DFT results

* initially bare tetragonal SrTiO3(001), SrO-ended, after replacing 5.0 O per nm² by 2 Cl each, 1.21 nm² cell: r2SCAN+rVV10 (remark: a rebuilt layer, which a real surface needn't reach; from a provisional projection) avg. Cl–Ti ICOHP, added Cl bonded to 3 Sr and 1 Ti -1.83 eV, mean Cl-Ti bond order ICOBI for added Cl bonded to 3 Sr and 1 Ti 0.29, mean Cl–Sr bond ICOHP for added Cl coordinated by 3 Sr and 1 Ti atoms -0.86 eV, average Cl–Sr bond order (ICOBI) for added Cl coordinated to 3 Sr and 1 Ti 0.10